Calculated properties

| crystal | symmetry | system | theory | result |
|---|---|---|---|---|
| GaMg2Ni2 | C2/c, monoclinic | - | DFT (r2SCAN) | bulk modulus B 89 GPa |
| PdRhRuTa | Pmmm, orthorhombic | recoil-free γ-ray resonance absorption by ruthenium-99 | DFT (r2SCAN) | chemical isomer shift of Ru relative to ruthenium metal -0.12 mm/s; Ru quadrupole interaction eQV_zz -0.31 mm/s; Ru-site V_zz -3.98 ×10²¹ V/m²; quadrupole asymmetry parameter for ruthenium 0.50 |
| AlCoPtTi | F-43m, cubic | - | DFT (r2SCAN) | theoretical E_g (with SOC) 0.00 eV |
| K3GaO3 | C2/m | - | r²SCAN shifted to the HSE06 gap | direct absorption onset at α = 1 μm⁻¹ 4.54 eV; theoretical onset–gap separation (E_onset − E_gap) 0.21 eV; direct absorption onset at α = 10 μm⁻¹ 5.14 eV; optical absorption coefficient for vertical transitions at a wavelength of 589 nm 0.00 per μm; η_max of an ideal 0.5 μm thick solar cell (direct transitions only) 0.0 % |
| BaPd5Ge2 | Immm | - | DFT (r2SCAN) | energy width ΔE of the hyperbolic window 0.00 eV; ⟨ε_2^inter⟩ (800–2500 nm) 30 |
| I6Li2ScTl | R3, rhombohedral | - | r²SCAN+rVV10 | V/N 35 Å3/atom |
| AgBa6PtRh2 | R3, rhombohedral | - | DFT (r2SCAN) | elastic stiffness constant C15 0.9 GPa |
| MnPt3Zn | C2/c, monoclinic | - | DFT (r2SCAN) | avg. Bader vol. (Mn) 9.9 Å3; avg. Bader vol. (Pt) 17.8 Å3; avg. Bader vol. (Zn) 10.3 Å3 |
| europium iron arsenide | I4/mmm, tetragonal | - | DFT (r2SCAN) | resistivity–mean free path product along the worst axis 78.9 ×10⁻¹⁶ Ω m² |
| KZn3(CO3)4 | R32 | - | DFT (r2SCAN) | theoretical band gap of the insulating spin channel 5.19 eV |
| TiRhP | P-62m | - | DFT (r2SCAN) | density of states at the Fermi energy 0.41 per eV per atom |
| olivine lithium cobalt phosphate | - | - | r²SCAN+U | Co 3d orbital occupancy per atom 7.2; normalized first moment of the occupied Co 3d projected density of states about the VBM -2.59 eV; P 3p orbital occupancy per atom 1.1; normalized first moment of the occupied P 3p projected density of states about the VBM -6.15 eV; O 2p orbital occupancy per atom 5.1; normalized first moment of the occupied O 2p projected density of states about the VBM -3.92 eV |